Simulation summary

According to r2SCAN+D3(BJ), selenium(IV) oxide (Pmc2₁) (+0.75% biaxial strain parallel to (100)) has a median optical transition energy of 7.236 eV, a strain-induced change in total energy of -0.008 meV/atom and a mean in-plane stress (negative in compression) of 0.431 GPa. At the PET-OMat-S (machine-learned potential) level, PdIr₃Ge₂ (P-6m2) shows an E_form of -0.1 eV atom⁻¹. According to DFT (r2SCAN), K6Na6BiP3 (Cm) has a m_e* of 0.13 m₀. At the r2SCAN+D3(BJ) level, tin monophosphide (Cmc2₁) shows a V/N of 26 A^3/atom. At the RS-DDH level, TeSe₃O (P1) (P = 4 GPa) shows a calculated band gap E_g of 1.0 eV. At the DFT (r2SCAN) level, Co3PtNi2 (I41/amd) shows a D(E) averaged from about 0.4 eV below to about 0.4 eV above E_F of 0.832 states/eV per atom, a near-E_F spin polarization of -69.79 % and a largest local magnetic moment (spin contribution) of 1.977 μB. According to PBEsol+DMFT, TiRhCoCd (I-4m2) (keeping the TiRhCoIn lattice) has a long-time d-shell moment in the paramagnet (maximum over sites) of 0.178 μB, a highest instantaneous on-site magnetic moment of the d electrons of 1.597 μB and a ratio of the quasiparticle effective mass to the band mass of 1.356. According to PET-OMat-S (machine-learned potential), Ga₈N₇Sb (I-42m) (remark: without LO-TO splitting) has a highest Γ-point phonon frequency of 589 1/cm. At the PET-OMAD-S (machine-learned potential) level, Al₃Sc₂In₂N₇ (I4/mmm) (+0.75% biaxial strain parallel to (001)) shows a V/N of 11 A^3/atom. According to DFT (r2SCAN), CoCuO4 (Cmmm) (on the lattice of IrCuO4) has a mean nearest-neighbour (NN) spacing of 1.892 Å and a ⟨d⟩ from the Co site to its 6 NNs of 1.897 Å. At the DFT (PBEsol) level, TaMnIr₂ (P4/mmm) (spin-parallel state) shows an a-axis length of 3.875 Å, a unit cell dimension c of 3.765 Å, a theoretical density of 18.22 g cm⁻³ and a mean nearest-neighbour (NN) spacing of 2.701 Å. At the HSE06+BSE level, BaMgAg₂V₂O₈ (P-3) (uniaxially strained by -0.8% along [0001]) shows a ground-state direct-exciton binding energy of 0.998 eV, an energy of the lowest optically active exciton of 3.756 eV and a n(589 nm) with excitonic effects of 2.172.